DFT results

Crystal  Symmetry  Case  Functional  Remark  Mean distance between the Bi site and its first-shell neighbors [Å]
GaBiAl2O6  Pm  -  PBEsol  -  2.295
Bi4S3Te3  C2/m  -  r2SCAN+rVV10  -  2.931
Al₂BiBr  Cm  -  PBE+D3(BJ)  -  2.817
AgBi₂  P2₁/m  -  PBEsol  -  3.117
Bi₂GeS₂Te₂  Cm  at 4 GPa  r2SCAN  doubtful: the result may have an error that comes from the set-up or the analysis  2.923
Bi₂SeTe₂  Cm  -  PBE+D3(BJ)  -  3.019